DFT results

ScPtSn(10-10) surface in P6₃mc (7.8 Å thick film) was studied in r2SCAN+SOC, where its surface formation energy equals 1.71 J/m^2. Within rVV10, a substitutional tantalum impurity at the zirconium site (TaZr) in ZrGeSSe₃ in Cmc2₁ (1-in-6 replacement) is found to have a calculated largest energy gap near the Fermi level of 0.436 eV and a calculated energy separation between the highest filled and lowest empty states of 0.000 eV. Cs₂Rb₂OAt₂(100) surface in I4/mmm (8.5 Å thick film) was studied in r2SCAN meta-GGA, where its electron affinity (EA) equals 1.71 eV. Ca₂Pt₄AgGa₃ in P-4m2 was studied in r2SCAN meta-GGA, where its lattice constant a equals 4.110 Å and its unit cell dimension c equals 11.19 Å.